First-principles data

compound & space group & case & theory & result \\
\hline
GeSiC & C2/m & Ga substituting for Si, 12.5% Ga & PBEsol & density of states within about 0.4 eV of the Fermi level 0.102 states/eV per atom \\
In2GaSb3 & P3m1 & - & PBEsol & bulk modulus 46 GPa \\